Crystal & Symmetry & Case & Theory & Result \\
\hline
monoclinic Pd₂Se₃SnTe₃ & Cm & - & HSE & N(E) within ~0.4 eV of EF 0.371 states/eV per atom \\
D022 NbAl3 & I4/mmm & Fe substituting for Al (site 2 of 2), 1 in 27 & DFT-LDA & N(E) within ~0.4 eV of EF 0.317 states/eV per atom; spin polarization P close to the Fermi level -20.05 %; net spin magnetisation per cell 3.657 Bohr magnetons; maximum atom-resolved spin moment 2.442 Bohr magnetons \\
LaPdBi2 & C2/m & - & WC & N(E) within ~0.4 eV of EF 0.556 states/eV per atom \\
hcp Fe & P6₃/mmc & Be at a substitutional site (BeFe), sublattice concentration 1/36 & r²SCAN & N(E) within ~0.4 eV of EF 0.929 states/eV per atom; spin polarization P close to the Fermi level -69.80 %; net spin magnetisation per cell 95.27 Bohr magnetons; maximum atom-resolved spin moment 2.868 Bohr magnetons \\
Zr3CN2 & P-6m2 & - & HSE12s & N(E) within ~0.4 eV of EF 0.215 states/eV per atom \\
MoIr2 & Pnma & - & HSE & N(E) within ~0.4 eV of EF 0.366 states/eV per atom \\
keithconnite (Pd₂₀Te₇) & - & Mo at the Pd position (MoPd) (site 1 of 4), sublattice concentration 1/20 & TM & N(E) within ~0.4 eV of EF 0.525 states/eV per atom \\
Pt5S2Se6Te2 & Cm & - & DFT-LDA & N(E) within ~0.4 eV of EF 0.281 states/eV per atom \\